Within PBEsol (partly with r2SCAN force constants) + T-matrix and Boltzmann transport, Au_{Si} in 4H-SiC (4H polytype, hexagonal (h) Si site, neutral, 3 unpaired electrons, averaged over directions) (remark: the same calculation in r2SCAN missed its lab check; leaves out scattering by the defect's spin or reorientation; rough, as it's largely extrapolated to long waves; from a small supercell, whose images affect the defect strongly) is found to have a lattice part of the thermal conductivity at 300 K with 1 × 10²¹ defects per cm³ of 33.4 W/m-K.